At the rev-vdW-DF2 level, Rh(hfac)(CO)2 adsorbed on Rh(211) precovered with 5.6 Al per nm² (1.78 nm² cell, hfac: hexafluoroacetylacetonate) (remark: this method missed its lab check on clean surfaces; it may split as it lands) shows an E<sub>ad</sub> (negative = bound) of -5.47 eV.
At the ωB97M-V//r2SCAN+rVV10 level, Zr(NEtMe)4 adsorbed on fluorinated bixbyite Y2O3(111), with 3.1 bridging F per nm² (coverage 0.52 × 10¹⁴ cm⁻², molecular state) (remark: not checked against measurements) shows an energy of adsorption, negative when adsorption is favorable of -2.61 eV.